the isolated neutral Ga–Pb diatomic system (lowest potential curve found, separated-atom asymptote set to zero) was studied in scalar-relativistic CCSD(T) (remark: not checked against measurements; lacks spin-orbit coupling, which matters here), where its interatomic potential energy U(r) at r = 1.1 Å equals 134.3 eV, its interatomic potential energy U(r) at r = 1.2 Å equals 84.70 eV, its interatomic potential energy U(r) at r = 1.3 Å equals 53.98 eV, its interatomic potential energy U(r) at r = 1.4 Å equals 34.59 eV, its interatomic potential energy U(r) at r = 1.5 Å equals 22.14 eV and its interatomic potential energy U(r) at r = 1.6 Å equals 14.04 eV.
the isolated neutral O–Ag diatomic system (lowest potential curve found, separated-atom asymptote set to zero) was studied in scalar-relativistic ωB97M-V (remark: not checked against measurements), where its interatomic potential energy U(r) at r = 1.8 Å equals -1.743 eV.
Within scalar-relativistic PBE0, the isolated neutral Na–Ge diatomic system (lowest potential curve found, separated-atom asymptote set to zero) (remark: not checked against measurements) is found to have an interatomic potential energy U(r) at r = 1.6 Å of 5.762 eV, an interatomic potential energy U(r) at r = 1.8 Å of 2.375 eV, an interatomic potential energy U(r) at r = 2 Å of 0.449 eV, an interatomic potential energy U(r) at r = 2.2 Å of -0.591 eV and an interatomic potential energy U(r) at r = 2.4 Å of -1.098 eV.
the isolated neutral V–La diatomic system (lowest potential curve found, separated-atom asymptote set to zero) was studied in scalar-relativistic MP2 (remark: not checked against measurements), where its interatomic potential energy U(r) at r = 0.9 Å equals 242.4 eV, its interatomic potential energy U(r) at r = 1 Å equals 149.4 eV, its interatomic potential energy U(r) at r = 1.1 Å equals 94.35 eV, its interatomic potential energy U(r) at r = 1.2 Å equals 60.35 eV, its interatomic potential energy U(r) at r = 1.3 Å equals 36.78 eV and its interatomic potential energy U(r) at r = 2 Å equals -2.071 eV.
Within scalar-relativistic PBE0, the isolated neutral W–Au diatomic system (lowest potential curve found, separated-atom asymptote set to zero) (remark: not checked against measurements) is found to have an interatomic potential energy U(r) at r = 1 Å of 311.3 eV.
the isolated neutral V–W diatomic system (lowest potential curve found, separated-atom asymptote set to zero) was studied in scalar-relativistic Hartree-Fock (remark: not checked against measurements; lacks spin-orbit coupling, which matters here), where its interatomic potential energy U(r) at r = 1 Å equals 129.8 eV, its interatomic potential energy U(r) at r = 1.1 Å equals 78.96 eV, its interatomic potential energy U(r) at r = 1.2 Å equals 48.59 eV, its interatomic potential energy U(r) at r = 1.3 Å equals 30.42 eV, its interatomic potential energy U(r) at r = 1.4 Å equals 19.81 eV and its interatomic potential energy U(r) at r = 1.5 Å equals 13.33 eV.
an isolated pair of neutral In and Te atoms (lowest electronic state found, relative to the separate atoms) was studied in scalar-relativistic Hartree-Fock (remark: not checked against measurements), where its interatomic potential energy U(r) at r = 1.4 Å equals 53.44 eV, its interatomic potential energy U(r) at r = 1.5 Å equals 35.56 eV, its interatomic potential energy U(r) at r = 1.6 Å equals 23.59 eV, its interatomic potential energy U(r) at r = 1.8 Å equals 9.794 eV, its interatomic potential energy U(r) at r = 2 Å equals 3.230 eV and its interatomic potential energy U(r) at r = 2.2 Å equals 0.259 eV.
Within scalar-relativistic r²SCAN, the isolated neutral Si–Br diatomic system (lowest potential curve found, separated-atom asymptote set to zero) (remark: not checked against measurements) is found to have an interatomic potential energy U(r) at r = 1.8 Å of -1.566 eV and an interatomic potential energy U(r) at r = 2 Å of -3.475 eV.